Within LAK with a full core hole on r2SCAN geometries, an O atom (neighbours Ga at 1.86 Å (which has 4 O), Zn at 2.02 Å (4 O), Zn at 2.08 Å (4 O), Zn at 2.17 Å (4 O); 2.56 Å from the defect) at an O vacancy (charge +2; the missing O was bonded to 1 In and 2 Ga; nearest metals Ga at 2.4 Å, Zn at 2.7 Å, Ga at 2.7 Å, In at 2.8 Å and Zn at 2.8 Å) in amorphous InGaZnO4 (cooled at 3 K/ps) (remark: such values missed their lab check; a learned potential made the glass) is found to have an O K-edge XANES onset shift (same atom, with defect minus without) of -0.45 eV and an O K-edge NEXAFS centroid shift referenced to the same atom without the defect of -0.07 eV.